Within DFT-HSE06, a regular C-C bond with added Cl near the interface of SiO2 on the polar faces of 4H-SiC (model 4) (interface 1 (SiO2 on the silicon face, (0001), of 4H-SiC), 1.1 Å into the 4H-SiC) (remark: one site in one model; shallow levels aren't counted; the passivant doesn't stay bonded at the defect; the defect moves or rebonds away from this site; its depth differs with its charge) is found to have a stable charge with the Fermi level at the VBM of 4H-SiC of 1 e and a stable charge with the Fermi level at the CBM of 4H-SiC of -1 e.